Calculated properties

In6P3NSb2 (P3m1)
functional: PET-MAD-S 1.6 (machine-learned potential)
atomic volume: 26.6 Å³ per atom

ordered GeS0.6Te0.4 (Immm)
functional: DFT-LDA
minimum optical phonon frequency ω_min at the Γ point (imaginary modes negative): -129.1 cm⁻¹